Simulation summary

TaW in Cmme, under biaxial strain of +0.5% in the (100) plane by r2SCAN → density of electronic states g(E) within roughly 0.2 eV on either side of the Fermi level 0.703 states/eV per atom, mean carrier speed at the Fermi energy 5.885 10⁵ m/s, E(ε) − E(0) 1.083 meV atom⁻¹, mean in-plane stress (negative in compression) 1.812 GPa
β′-AgZn in Pm-3m by r2SCAN → density of electronic states g(E) within roughly 0.2 eV on either side of the Fermi level 0.235 states/eV per atom, mean carrier speed at the Fermi energy 15.24 10⁵ m/s